Computed values

- Al1 In3 Sc2 Se6 (Cm): BEEF-vdW formation energy -0.99 eV/atom
- Pt1 Rh1 Ti1 Zn1 (I-4m2): r²SCAN+rVV10 (remark: doubtful: it includes the strain energy of another functional's geometry) formation energy -0.88 eV/atom
- Ge3 Pt4 Si1 (Pm): PET-OMAD-S (machine-learned potential) formation energy -0.56 eV/atom
- Mg2 S3 Te1 Zn2 (P3m1): DFT-LDA formation energy -0.96 eV/atom
- Ga7Sn3 (C2/m): GGA-PBEsol formation energy 0.03 eV/atom
- Ca1 Sn5 Te6 (C2/m): PET-OMat-S (machine-learned potential) formation energy -0.51 eV/atom
- Ag2 Be1 Pb1 S4 (I-4): DFT-LDA (remark: doubtful: it includes the strain energy of another functional's geometry) formation energy -0.38 eV/atom
- Ag1 Cu2 Mo1 (Pmm2): DFT-LDA formation energy 0.40 eV/atom
- B2 Hf1 Ta1 (Amm2): RPA@r²SCAN formation energy -0.80 eV/atom
- Ba1 Mn1 Sn1 (P4/nmm): rVV10 formation energy -0.23 eV/atom
- O2 Rb1 Rh1 (R-3m): GGA-PBEsol formation energy -1.05 eV/atom
- BaLaScHfO6 (R3): SevenNet-0 (machine-learned potential) formation energy -3.38 eV/atom
- Mg2 Pt3 Sc1 (P4/mmm): vdW-DF-cx formation energy -0.98 eV/atom
- Cl3 Hg1 Li1 (C2/m): rVV10 formation energy -1.20 eV/atom
- AlScZr2 (P4mm): RPA@r²SCAN formation energy -0.23 eV/atom
- Ca1 Cu1 Ni1 Si2 (I-4m2): r²SCAN formation energy -0.52 eV/atom